Calculated properties

formula & symmetry & functional & remark & result \\
\hline
CuGa2Ge2P5 & C2 & r2SCAN meta-GGA & - & minimum directional electron effective mass 0.28 m0; electron effective mass in the heaviest direction 0.40 m0; DOS effective mass of electrons mde 1.13 m0; interband spacing to the next-higher band at the electron band edge 0.33 eV; closest approach in energy of the next band to the lowest conduction band in the vicinity of the CBM 0.14 eV; splitting between the spin-up and spin-down conduction band minima 0.00 eV \\
CaPbBr4 & Fdd2 & r2SCAN meta-GGA & - & minimum directional electron effective mass 0.52 m0; electron effective mass in the heaviest direction 8.60 m0; DOS effective mass of electrons mde 1.85 m0; interband spacing to the next-higher band at the electron band edge 0.32 eV; closest approach in energy of the next band to the lowest conduction band in the vicinity of the CBM 0.00 eV; lowest hole effective mass in any crystal direction 1.09 m0 \\
Ba6CdSn3Nb2O18 & I4mm & r2SCAN meta-GGA & - & minimum directional electron effective mass 0.42 m0; electron effective mass in the heaviest direction 0.70 m0; DOS effective mass of electrons mde 0.48 m0; interband spacing to the next-higher band at the electron band edge 0.28 eV; closest approach in energy of the next band to the lowest conduction band in the vicinity of the CBM 0.18 eV; splitting between the spin-up and spin-down conduction band minima 0.00 eV \\
Ba4HgCdAs4 & Cm & r2SCAN meta-GGA & - & minimum directional electron effective mass 0.13 m0; electron effective mass in the heaviest direction 0.24 m0; DOS effective mass of electrons mde 0.17 m0; interband spacing to the next-higher band at the electron band edge 1.13 eV; closest approach in energy of the next band to the lowest conduction band in the vicinity of the CBM 1.01 eV; lowest hole effective mass in any crystal direction 0.22 m0 \\
KAgTe2 & P4/mbm & r2SCAN meta-GGA & - & minimum directional electron effective mass 0.26 m0; electron effective mass in the heaviest direction 1.32 m0; DOS effective mass of electrons mde 4.64 m0; interband spacing to the next-higher band at the electron band edge 0.21 eV; closest approach in energy of the next band to the lowest conduction band in the vicinity of the CBM 0.00 eV; lowest hole effective mass in any crystal direction 0.77 m0 \\
ReAlSi & Ibam & r2SCAN meta-GGA & - & minimum directional electron effective mass 0.33 m0; electron effective mass in the heaviest direction 0.87 m0; DOS effective mass of electrons mde 1.42 m0; interband spacing to the next-higher band at the electron band edge 1.46 eV; closest approach in energy of the next band to the lowest conduction band in the vicinity of the CBM 0.21 eV; lowest hole effective mass in any crystal direction 0.21 m0 \\
MgZrN2 & R-3m & r2SCAN meta-GGA & - & minimum directional electron effective mass 0.38 m0; electron effective mass in the heaviest direction 0.41 m0; DOS effective mass of electrons mde 1.01 m0; interband spacing to the next-higher band at the electron band edge 4.50 eV; closest approach in energy of the next band to the lowest conduction band in the vicinity of the CBM 4.20 eV; lowest hole effective mass in any crystal direction 0.75 m0 \\
CsYTe2 & P63/mmc & r²SCAN+rVV10 & - & minimum directional electron effective mass 0.45 m0; electron effective mass in the heaviest direction 0.59 m0; DOS effective mass of electrons mde 1.21 m0; interband spacing to the next-higher band at the electron band edge 0.39 eV; closest approach in energy of the next band to the lowest conduction band in the vicinity of the CBM 0.19 eV; lowest hole effective mass in any crystal direction 0.45 m0 \\
InGa2Se3 & Cm & r2SCAN meta-GGA & - & minimum directional electron effective mass 0.15 m0; electron effective mass in the heaviest direction 0.19 m0; DOS effective mass of electrons mde 0.15 m0; interband spacing to the next-higher band at the electron band edge 0.97 eV; closest approach in energy of the next band to the lowest conduction band in the vicinity of the CBM 0.87 eV; splitting between the spin-up and spin-down conduction band minima 0.00 eV \\
SbAsOS2 & P21/c & r2SCAN meta-GGA & - & minimum directional electron effective mass 0.28 m0; electron effective mass in the heaviest direction 28.08 m0; DOS effective mass of electrons mde 1.90 m0; interband spacing to the next-higher band at the electron band edge 0.02 eV; closest approach in energy of the next band to the lowest conduction band in the vicinity of the CBM 0.00 eV; splitting between the spin-up and spin-down conduction band minima 0.00 eV \\
GeSi & P63mc & r2SCAN meta-GGA & - & minimum directional electron effective mass 0.23 m0; electron effective mass in the heaviest direction 0.63 m0; DOS effective mass of electrons mde 1.96 m0; interband spacing to the next-higher band at the electron band edge 0.32 eV; closest approach in energy of the next band to the lowest conduction band in the vicinity of the CBM 0.04 eV; lowest hole effective mass in any crystal direction 0.36 m0 \\
TcSeS & F-43m & r2SCAN meta-GGA & - & minimum directional electron effective mass 0.42 m0; electron effective mass in the heaviest direction 0.42 m0; DOS effective mass of electrons mde 0.87 m0; interband spacing to the next-higher band at the electron band edge 0.53 eV; closest approach in energy of the next band to the lowest conduction band in the vicinity of the CBM 0.39 eV; lowest hole effective mass in any crystal direction 0.53 m0 \\
CaY2Te2Br4 & C2/m & r2SCAN meta-GGA & - & minimum directional electron effective mass 0.68 m0; electron effective mass in the heaviest direction 1.75 m0; DOS effective mass of electrons mde 2.26 m0; interband spacing to the next-higher band at the electron band edge 0.42 eV; closest approach in energy of the next band to the lowest conduction band in the vicinity of the CBM 0.18 eV; lowest hole effective mass in any crystal direction 0.29 m0 \\
alpha-ZrNCl & Pmmn & a calculation of effective masses (r²SCAN on HSE06+D3's structure, without spin-orbit coupling) & - & minimum directional electron effective mass 0.35 m0; DOS effective mass of electrons mde 1.56 m0; interband spacing to the next-higher band at the electron band edge 1.23 eV; closest approach in energy of the next band to the lowest conduction band in the vicinity of the CBM 1.04 eV; average hole effective mass 0.76 m0; lowest hole effective mass in any crystal direction 0.38 m0 \\
YMgSnH & P-6m2 & r2SCAN meta-GGA & - & minimum directional electron effective mass 0.27 m0; electron effective mass in the heaviest direction 0.36 m0; DOS effective mass of electrons mde 0.28 m0; interband spacing to the next-higher band at the electron band edge 1.76 eV; closest approach in energy of the next band to the lowest conduction band in the vicinity of the CBM 1.33 eV; lowest hole effective mass in any crystal direction 0.77 m0 \\
barium tellurite & R3m & DFT (PBE) & - & minimum directional electron effective mass 0.43 m0; electron effective mass in the heaviest direction 0.47 m0; DOS effective mass of electrons mde 0.74 m0; interband spacing to the next-higher band at the electron band edge 0.00 eV; closest approach in energy of the next band to the lowest conduction band in the vicinity of the CBM 0.00 eV; lowest hole effective mass in any crystal direction 0.25 m0 \\
PdGeS3 & Pmma & r²SCAN+rVV10 & - & minimum directional electron effective mass 0.30 m0; electron effective mass in the heaviest direction 1.08 m0; DOS effective mass of electrons mde 0.76 m0; interband spacing to the next-higher band at the electron band edge 0.76 eV; closest approach in energy of the next band to the lowest conduction band in the vicinity of the CBM 0.60 eV; splitting between the spin-up and spin-down conduction band minima 0.00 eV \\
CsZnScSe3 & Cmcm & r2SCAN meta-GGA & - & minimum directional electron effective mass 0.57 m0; DOS effective mass of electrons mde 3.62 m0; interband spacing to the next-higher band at the electron band edge 0.37 eV; closest approach in energy of the next band to the lowest conduction band in the vicinity of the CBM 0.00 eV; lowest hole effective mass in any crystal direction 0.27 m0; effective hole mass mh* along the direction of largest mass 7.77 m0 \\
Ag2HgAl2Se5 & C2 & r2SCAN meta-GGA & - & minimum directional electron effective mass 0.14 m0; electron effective mass in the heaviest direction 0.17 m0; DOS effective mass of electrons mde 0.15 m0; interband spacing to the next-higher band at the electron band edge 2.67 eV; closest approach in energy of the next band to the lowest conduction band in the vicinity of the CBM 2.51 eV; lowest hole effective mass in any crystal direction 1.08 m0 \\
YCuS2 & P3m1 & r2SCAN meta-GGA & - & minimum directional electron effective mass 0.648 m0; electron effective mass in the heaviest direction 1.988 m0; DOS effective mass of electrons mde 2.191 m0; interband spacing to the next-higher band at the electron band edge 2.34 eV; lowest hole effective mass in any crystal direction 0.639 m0; effective hole mass mh* along the direction of largest mass 1.223 m0 \\
LiBiO2 & P21/m & r²SCAN+rVV10 & - & minimum directional electron effective mass 0.23 m0; electron effective mass in the heaviest direction 1.68 m0; DOS effective mass of electrons mde 0.72 m0; interband spacing to the next-higher band at the electron band edge 0.28 eV; closest approach in energy of the next band to the lowest conduction band in the vicinity of the CBM 0.01 eV; lowest hole effective mass in any crystal direction 0.30 m0 \\
perovskite strontium cerate & - & r2SCAN meta-GGA & or more & minimum directional electron effective mass 50 m0; electron effective mass in the heaviest direction 50 m0 \\
Bi2Mg2Te5 & P-3m1 & r²SCAN+rVV10 & - & minimum directional electron effective mass 0.22 m0; electron effective mass in the heaviest direction 0.41 m0; DOS effective mass of electrons mde 0.68 m0; interband spacing to the next-higher band at the electron band edge 0.70 eV; closest approach in energy of the next band to the lowest conduction band in the vicinity of the CBM 0.46 eV; lowest hole effective mass in any crystal direction 0.49 m0 \\
Ge3Te2Se & P3m1 & r2SCAN meta-GGA & - & minimum directional electron effective mass 0.12 m0; electron effective mass in the heaviest direction 0.34 m0; DOS effective mass of electrons mde 0.89 m0; interband spacing to the next-higher band at the electron band edge 0.37 eV; closest approach in energy of the next band to the lowest conduction band in the vicinity of the CBM 0.30 eV; lowest hole effective mass in any crystal direction 0.28 m0 \\
LiGa2SbO6 & R3 & DFT (PBE) & - & minimum directional electron effective mass 0.30 m0; electron effective mass in the heaviest direction 0.31 m0; DOS effective mass of electrons mde 0.30 m0; interband spacing to the next-higher band at the electron band edge 3.93 eV; closest approach in energy of the next band to the lowest conduction band in the vicinity of the CBM 3.82 eV; lowest hole effective mass in any crystal direction 2.61 m0 \\
zirconium triselenide & P21/m & a calculation of effective masses (r²SCAN on HSE06+D3's structure, without spin-orbit coupling) & - & minimum directional electron effective mass 0.12 m0; electron effective mass in the heaviest direction 6.61 m0; DOS effective mass of electrons mde 1.37 m0; interband spacing to the next-higher band at the electron band edge 0.45 eV; closest approach in energy of the next band to the lowest conduction band in the vicinity of the CBM 0.23 eV; splitting between the spin-up and spin-down conduction band minima 0.00 eV \\
lanthanum oxyselenide & P-3m1 & r2SCAN meta-GGA & - & minimum directional electron effective mass 0.95 m0; electron effective mass in the heaviest direction 1.13 m0; DOS effective mass of electrons mde 1.58 m0; interband spacing to the next-higher band at the electron band edge 1.55 eV; closest approach in energy of the next band to the lowest conduction band in the vicinity of the CBM 1.34 eV; lowest hole effective mass in any crystal direction 0.86 m0 \\
Ruddlesden-Popper strontium orthostannate & I4/mmm & r2SCAN meta-GGA & - & minimum directional electron effective mass 0.35 m0; electron effective mass in the heaviest direction 0.42 m0; DOS effective mass of electrons mde 0.37 m0; interband spacing to the next-higher band at the electron band edge 1.98 eV; closest approach in energy of the next band to the lowest conduction band in the vicinity of the CBM 1.86 eV; splitting between the spin-up and spin-down conduction band minima 0.00 eV \\